DFT results

compound & space group & case & method & remark & result \\
\hline
FeMgPtRh & F$\bar{4}$3m & - & rMS-RPBEl & - & electronic density of states near the Fermi level (within about 0.4 eV) 0.680 states/eV per atom; spin polarization near the Fermi level -67.68 %; largest on-site spin moment 3.377 μB \\
Cl$_{6}$Cs$_{2}$Th & Fm$\bar{3}$m & Ba on the Cs site, 1 in 8 & r2SCAN+D3(BJ)-ATM & - & net μ$_{spin}$ per cell 1 μB; largest on-site spin moment 0.203 μB \\
Ge$_{2}$NbO$_{8}$Y & I$\bar{4}$m2 & Sb on the Ge site (site 1 of 2), 1 in 6 & HSE06 & - & calculated electronic gap between occupied and empty levels 0.000 eV \\
Al$_{8}$Cu$_{3}$Ir$_{2}$Ni$_{3}$ & P4mm & - & SCAN+rVV10 & - & electronic density of states near the Fermi level (within about 0.4 eV) 0.324 states/eV per atom \\
Cl$_{2}$CuFRb(100) surface & I4/mcm & 7.3 Å film & LDA & - & calculated band gap E$_{g}$ 0.0 eV \\
ZrW2O8 & P-3m1 & sheet, 1 layer & rVV10 & - & electron affinity 5.5 eV \\
Ir$_{3}$PtSi$_{4}$Zr$_{2}$ & P$\bar{4}$m2 & - & SCAN+rVV10 & - & electronic density of states near the Fermi level (within about 0.4 eV) 0.344 states/eV per atom \\
Cu$_{2}$NiPt & I4/mmm & - & PBEsol & doubtful: the cells may be in different spin or electronic states, so their differences needn't come from the stated change & electronic density of states near the Fermi level (within about 0.4 eV) 1.369 states/eV per atom \\
Cd3HgZnS5 & R3m & (11-20) surface, 6.1 Å film & PBEsol & - & electron affinity 4.2 eV \\
LaSi$_{2}$SrZn$_{2}$ & - & thin film exposing the (11$\bar{2}$0) face, about 8 Å thick (on the ordered crystal's own axes), with Gd for the outermost La & PBEsol & - & total magnetic moment per atom 0.6 μ_B/atom \\
CdZn5S5Se & Cm & Cl substituting for S (site 1 of 5), 1 in 15 & r2SCAN & - & calculated widest gap in the density of states around E$_{F}$ 1.538 eV; calculated electronic gap between occupied and empty levels 0.000 eV \\
ScIr2In & Fm-3m & neutral In vacancy, 32-atom cell & vdW-DF3-opt2 & doubtful: the average over energy may be far from the value at the Fermi level itself, and can even change the other way & electronic density of states near the Fermi level (within about 0.4 eV) 0.317 states/eV per atom \\
Sc2In3Ga3N8 & P3m1 & - & DD-RSH-CAM & - & calculated widest gap in the density of states around E$_{F}$ 1.808 eV; calculated electronic gap between occupied and empty levels 1.808 eV \\
Cu$_{4}$GaTe$_{5}$ & R3m & - & r2SCAN & - & cell volume per atom 26 Å³/atom \\
Br$_{3}$K$_{2}$Tl(001) surface & Immm & 20.9 Å film & PBEsol & - & ionization potential 4.8 eV \\
Ag$_{2}$CdSc$_{4}$Zn & C2/m & - & PBEsol & - & electronic density of states near the Fermi level (within about 0.4 eV) 0.985 states/eV per atom; energy of mixing ΔE$_{mix}$ (reference states: Sc$_{2}$AgZn and Sc$_{2}$AgCd, both in space group Pmma) 8.269 meV per atom \\
HgMg$_{2}$Se$_{5}$Zn$_{2}$(100) surface & I$\bar{4}$m2 & 4.1 Å film & HSE06 & - & ionization potential 6.1 eV \\
B$_{3}$Ga$_{10}$Mg$_{2}$N$_{3}$P$_{12}$ & P1 & close pair & PBEsol & doubtful: the cells may differ in a second way, such as a distortion that only some of them made, so their differences needn't come from the stated change & pair interaction energy (negative = attractive) 1.733 eV \\
AuInNi$_{2}$Sb(11$\bar{2}$0) surface & P3m1 & 6.3 Å film & r2SCAN+rVV10 & - & surface energy per unit area 1.3 J m-2 \\
HfSc$_{2}$Zn$_{6}$Zr$_{3}$ & I4mm & - & HSE12s & - & cell volume per atom 19 Å³/atom \\
Cd$_{3}$SSe$_{2}$TeZn & Amm2 & - & PBEsol & - & calculated density 5.537 g/cm^3; average nearest-neighbor distance 2.549 Å; lattice parameter along the a axis 4.212 Å; unit-cell edge length b 8.523 Å; c lattice constant 12.03 Å; mean bond length at the Cd site for 4-fold coordination 2.647 Å \\
Fe2Ge3 & P-4c2 & neutral Fe vacancy (site 2 of 3), 40-atom cell & HSE06 & doubtful: the run may have ended in a false, metastable or unconverged electronic or spin state & calculated widest gap in the density of states around E$_{F}$ 0.234 eV; calculated electronic gap between occupied and empty levels 0.234 eV \\
LaSnO & P4/nmm & (100) surface, 10.1 Å film & HSEsol & doubtful & electronic density of states near the Fermi level (within about 0.2 eV) 0.187 states/eV per atom \\
In2Al2BAs3P2 & Cm & - & r2SCAN & - & cell volume per atom 22 Å³/atom \\